Calculated properties

Task: estimate the r2SCAN+rVV10 with HSE06 band edges result for a nitrogen-on-sulfur substitution (N<sub>S</sub>) in Cd<sub>4</sub>STe<sub>3</sub> in Pmm2, No. 25.
Answer: (0/−1) defect level above the top of the valence band 0.04 eV and (0/−1) defect level below the bottom of the conduction band 1.31 eV